r2SCAN+U+rVV10 predicts that the thallium bismuth vanadium iodide TlBiVI6 (No. 149) has an electron density of states mass of 3.4 m_e, an effective density of conduction states at 300 K of 1.6e+20 per cm³, a distance to the next conduction band of its spin of 0.00 eV, a hole mass of 10 m_e, a hole density of states mass of 8.7 m_e and an effective density of valence states at 300 K of 6.5e+20 per cm³.

DFT-r2SCAN gives the calcium copper arsenide CaCuAs (No. 194) an electron density of states mass of 2.7 m_e, an effective density of conduction states at 300 K of 1.1e+20 per cm³, a distance to the next conduction band of 0.01 eV, a hole mass of 0.19 m_e, a hole density of states mass of 0.37 m_e and an effective density of valence states at 300 K of 5.6e+18 per cm³.

r2SCAN+rVV10 predicts that K2MgBeP2 (Ibam) has an electron density of states mass of 0.53 m_e, an effective density of conduction states at 300 K of 9.7e+18 per cm³, a distance to the next conduction band of 0.30 eV, a hole mass of 0.84 m_e, a hole density of states mass of 1.9 m_e and an effective density of valence states at 300 K of 6.7e+19 per cm³.

DFT-r2SCAN predicts that the sodium thorium tungsten oxide Na4ThW4O16 (No. 88) has an electron density of states mass of 4.7 m_e, an effective density of conduction states at 300 K of 2.6e+20 per cm³, a distance to the next conduction band of 0.00 eV, a hole mass of 14 m_e, a hole density of states mass of 15 m_e and an effective density of valence states at 300 K of 1.4e+21 per cm³.

r2SCAN+rVV10 gives Rb3CaGe2Cl9 (No. 164) an electron density of states mass of 0.61 m_e, an effective density of conduction states at 300 K of 1.2e+19 per cm³, a distance to the next conduction band of 0.10 eV, a hole mass of 0.59 m_e, a hole density of states mass of 0.55 m_e and an effective density of valence states at 300 K of 1e+19 per cm³.

DFT-r2SCAN gives Ac2PH2Cl (No. 164) an electron density of states mass of 0.42 m_e, an effective density of conduction states at 300 K of 6.8e+18 per cm³, a distance to the next conduction band of 0.88 eV, a hole mass of 0.59 m_e, a hole density of states mass of 1.0 m_e and an effective density of valence states at 300 K of 2.6e+19 per cm³.

r2SCAN+U gives CsTiP2O7 (P21/c) an electron density of states mass of 4.8 m_e, an effective density of conduction states at 300 K of 2.6e+20 per cm³, a distance to the next conduction band of its spin of 0.00 eV, a distance to the conduction bottom of the other spin of 0.66 eV, a hole mass of 21 m_e and a hole density of states mass of 13 m_e.

r2SCAN+rVV10 gives C10H4Cl2N4S4 (No. 14) an electron density of states mass of 1.5 m_e, an effective density of conduction states at 300 K of 4.8e+19 per cm³, a distance to the next conduction band of 0.09 eV, a hole mass of 3.8 m_e, a hole density of states mass of 6.9 m_e and an effective density of valence states at 300 K of 4.5e+20 per cm³.

r2SCAN+U gives the nickel iron tin oxide NiFeSnO4 (No. 74) an electron density of states mass of 0.32 m_e, an effective density of conduction states at 300 K of 4.6e+18 per cm³, a distance to the next conduction band of its spin of 1.48 eV, a hole mass of 12 m_e, a hole density of states mass of 13 m_e and an effective density of valence states at 300 K of 1.1e+21 per cm³.

DFT-r2SCAN gives ordered K1.5Na1.5NO4 (No. 60) an electron density of states mass of 0.51 m_e, an effective density of conduction states at 300 K of 9.2e+18 per cm³, a distance to the next conduction band of 0.54 eV, a hole mass of 12 m_e, a hole density of states mass of 11 m_e and an effective density of valence states at 300 K of 9.2e+20 per cm³.

r2SCAN+U+rVV10 predicts that the strontium manganese bromide SrMn3Br8 (No. 166) has an electron density of states mass of 4.3 m_e, an effective density of conduction states at 300 K of 2.3e+20 per cm³, a distance to the next conduction band of its spin of 0.00 eV, a hole mass of 3.8 m_e, a hole density of states mass of 8.6 m_e and an effective density of valence states at 300 K of 6.3e+20 per cm³.

r2SCAN+U gives FeP2O7 (C2/m) an electron density of states mass of 19 m_e, an effective density of conduction states at 300 K of 2e+21 per cm³, a distance to the next conduction band of its spin of 0.04 eV, a hole mass of 2.6 m_e, a hole density of states mass of 3.6 m_e and an effective density of valence states at 300 K of 1.7e+20 per cm³.

DFT-r2SCAN gives Sr3GaN3 (R3m) an electron density of states mass of 0.28 m_e, an effective density of conduction states at 300 K of 3.7e+18 per cm³, a distance to the next conduction band of 2.41 eV, a hole mass of 5.5 m_e, a hole density of states mass of 11 m_e and an effective density of valence states at 300 K of 9.1e+20 per cm³.

r2SCAN+rVV10 gives the potassium cadmium neptunium selenide K2CdNpSe4 (No. 10) an electron density of states mass of 13 m_e, an effective density of conduction states at 300 K of 1.2e+21 per cm³, a distance to the next conduction band of its spin of 0.04 eV, a hole mass of 1.1 m_e, a hole density of states mass of 1.9 m_e and an effective density of valence states at 300 K of 6.6e+19 per cm³.

r2SCAN+rVV10 predicts that the rubidium zinc chloride Rb3ZnCl5 (No. 140) has an electron density of states mass of 0.45 m_e, an effective density of conduction states at 300 K of 7.6e+18 per cm³, a distance to the next conduction band of 1.34 eV, a hole mass of 7.0 m_e, a hole density of states mass of 9.5 m_e and an effective density of valence states at 300 K of 7.3e+20 per cm³.

r2SCAN+rVV10 gives CaLa2Se4 (Cmcm) an electron density of states mass of 1.0 m_e, an effective density of conduction states at 300 K of 2.5e+19 per cm³, a distance to the next conduction band of 0.00 eV, a hole mass of 0.99 m_e, a hole density of states mass of 2.5 m_e and an effective density of valence states at 300 K of 9.8e+19 per cm³.

DFT-r2SCAN predicts that NdTbCu2O2Te2 (No. 99) has an electron density of states mass of 2.7 m_e, an effective density of conduction states at 300 K of 1.1e+20 per cm³, a distance to the next conduction band of 0.07 eV, a hole mass of 0.56 m_e, a hole density of states mass of 2.4 m_e and an effective density of valence states at 300 K of 9.2e+19 per cm³.

r2SCAN+U predicts that PdF2-type cobaltous fluoride has an electron density of states mass of 4.4 m_e, an effective density of conduction states at 300 K of 2.3e+20 per cm³, a distance to the next conduction band of its spin of 0.00 eV, a hole mass of 12 m_e, a hole density of states mass of 21 m_e and an effective density of valence states at 300 K of 2.4e+21 per cm³.

DFT-r2SCAN predicts that LiB5O7(OH)2 (No. 14) has an electron density of states mass of 0.62 m_e, an effective density of conduction states at 300 K of 1.2e+19 per cm³, a distance to the next conduction band of 0.55 eV, a hole mass of 15 m_e, a hole density of states mass of 17 m_e and an effective density of valence states at 300 K of 1.8e+21 per cm³.

DFT-r2SCAN predicts that melilite-type Pr2Be2SiO7 has an electron density of states mass of 0.83 m_e, an effective density of conduction states at 300 K of 1.9e+19 per cm³, a distance to the next conduction band of 0.19 eV, a hole mass of 6.9 m_e, a hole density of states mass of 5.1 m_e and an effective density of valence states at 300 K of 2.9e+20 per cm³.

r2SCAN+U gives the aluminum titanium oxide AlTiO3 (No. 1) an electron density of states mass of 7.9 m_e, an effective density of conduction states at 300 K of 5.5e+20 per cm³, a distance to the next conduction band of its spin of 0.31 eV, a hole mass of 5.6 m_e, a hole density of states mass of 7.6 m_e and an effective density of valence states at 300 K of 5.3e+20 per cm³.

r2SCAN+rVV10 predicts that Sn4SiS6 (No. 9) has an electron density of states mass of 3.1 m_e, an effective density of conduction states at 300 K of 1.4e+20 per cm³, a distance to the next conduction band of 0.00 eV, a hole mass of 1.9 m_e, a hole density of states mass of 3.4 m_e and an effective density of valence states at 300 K of 1.6e+20 per cm³.

r2SCAN+rVV10 predicts that the barium indium telluride Ba3In2Te6 (No. 15) has an electron density of states mass of 0.95 m_e, an effective density of conduction states at 300 K of 2.3e+19 per cm³, a distance to the next conduction band of 0.11 eV, a hole mass of 1.2 m_e, a hole density of states mass of 1.3 m_e and an effective density of valence states at 300 K of 3.9e+19 per cm³.

r2SCAN+U predicts that Li6NiCo(CO3)2(PO4)2 (No. 6) has an electron density of states mass of 19 m_e, an effective density of conduction states at 300 K of 2.1e+21 per cm³, a distance to the next conduction band of its spin of 0.18 eV, a hole density of states mass of 18 m_e, an effective density of valence states at 300 K of 2e+21 per cm³ and a distance to the next valence band of its spin of 0.00 eV.